CdNi in R-3m
functional: HSE06
average DOS within approximately ±0.2 eV of the Fermi level: 0.549 states/eV per atom

BLaNiRh2 in No. 123
functional: WC
average DOS within approximately ±0.2 eV of the Fermi level: 0.177 states/eV per atom

InMg2SnSr in No. 107, +3.6% [110]/[001] shear strain
functional: WC
average DOS within approximately ±0.2 eV of the Fermi level: 0.272 states/eV per atom

AlAsHf4N2 in No. 187
functional: SCAN
average DOS within approximately ±0.2 eV of the Fermi level: 0.306 states/eV per atom

RuGe2 in C2/m, +1% uniaxial strain along [100]
functional: LDA (VWN)
average DOS within approximately ±0.2 eV of the Fermi level: 0.223 states/eV per atom

ThSi2-type Si2Y, +1.5% biaxial strain parallel to (001), zero out-of-plane strain
functional: SCAN
average DOS within approximately ±0.2 eV of the Fermi level: 0.428 states/eV per atom

CoNiGeSi3 in R3m, +1.6% uniaxial strain along [0001], other dimensions held
functional: vdW-DF-C09
average DOS within approximately ±0.2 eV of the Fermi level: 0.197 states/eV per atom
elastic strain energy: 2.613 meV/atom
longitudinal stress in uniaxial tension (+) or compression (−): 3.581 GPa

AuInNi2 in No. 123
functional: SCAN
average DOS within approximately ±0.2 eV of the Fermi level: 0.346 states/eV per atom

NiPtTiZn in No. 119
functional: HSE06
average DOS within approximately ±0.2 eV of the Fermi level: 0.099 states/eV per atom

AsNaTe2Zr2 in No. 166
functional: TPSS
average DOS within approximately ±0.2 eV of the Fermi level: 0.319 states/eV per atom

Al3NbRh2 in No. 123
functional: optPBE-vdW
average DOS within approximately ±0.2 eV of the Fermi level: 0.398 states/eV per atom

Fe2Ge2La in No. 139, uniaxial strain ε = +0.8% along [100]
functional: PBEsol
average DOS within approximately ±0.2 eV of the Fermi level: 0.818 states/eV per atom
elastic strain energy: 0.415 meV/atom
longitudinal stress in uniaxial tension (+) or compression (−): 1.181 GPa